Computed values

At the r²SCAN+rVV10 level, one N2 molecule in amorphous Y2Si2O7 (at one cell's bottleneck, in a ring of 3 Y, 2 Si and 5 O atoms, centred 1.74 Å from the nearest atom of the undisturbed glass, closest contact N to O 2.27 Å, at the transition state) (remark: a learned potential made the glass; bonds of the glass change; a lower path may be missing) shows a molecular Bader charge of -0.11 e, an intramolecular bond distance of 1.121 Å, a greatest distance moved by any atom of the glass of 0.72 Å and a glass strain energy of 1.36 eV. According to r²SCAN+rVV10, one CO2 molecule in borosilicate glass with four B to 15 Si (modelled as Si30B8O72) (at one cell's bottleneck, in a ring of 6 Si, 2 B and 8 O atoms, centred 1.98 Å from the nearest atom of the undisturbed glass, closest contact C to O 2.32 Å, at the transition state) (remark: the glass is a bond-switching model) has a molecular Bader charge of -0.05 e, a longest intramolecular bond length of 1.170 Å, a greatest distance moved by any atom of the glass of 0.58 Å and a glass strain energy of 0.54 eV.